lanthanum palladium zinc silicide (LaPdZn2Si) (space group Imm2) / DFT-PBEsol / density of states N(E) averaged over approximately EF ± 0.2 eV: 0.519 states/eV per atom
intermetallic Ti2NiAl3 (space group R-3m) / hybrid DFT (HSE06) / formation energy from the elements: -0.5 eV atom⁻¹
Ta5C3P2 (space group R-3m) / SOGGA / atomic volume: 13 Å³ per atom
intermetallic CrRu2Pt6 (space group C2/m), in the unit cell of CrRu2Rh6 / r2SCAN+rVV10 / density of states N(E) averaged over approximately EF ± 0.2 eV: 1.056 states/eV per atom
lead chromium tungsten oxide (Pb2CrWO6) (space group Fm-3m) / DFT-PBEsol / atomic volume: 12 Å³ per atom
Sc2FeAlC (space group P4/mmm) / MACE-MPA-0 (machine-learned potential) / atomic volume: 15 Å³ per atom
intermetallic Fe5CoRh2 (space group I4/mmm), ε_biax = -0.75% in the (001) plane / HISS / magnetic moment: 2.4 Bohr magnetons per atom
Mo2WPt6Cu3 (space group Cmmm), -1% biaxial strain in the (001) plane / DFT-PBEsol / atomic volume: 14 Å³ per atom